First-principles data

Calculations on rutile TiO₂ with 4 Al_Ti and 2 V_O per 12-f.u. cell (one quasi-random cell, stress-free, space group Pm, the ideal rutile cell's axes a ≤ b) with LDA (remark: the same calculation in r2SCAN+rVV10 missed its lab check; undoped rutile TiO2 comes out much too soft) yield a c-axis soft-mode contribution normalized to the c-axis ionic dielectric constant of 0.32. Calculations on perovskite CaTiO₃ with 7 Ti replaced by Hf in a supercell of 8 formula units (one quasi-random cell, stress-free, space group P-1, pseudocubic axes a ≤ b ≤ c) with r2SCAN+rVV10 (remark: this method missed its lab check) yield a c-axis soft-mode contribution normalized to the c-axis ionic dielectric constant of 0.18.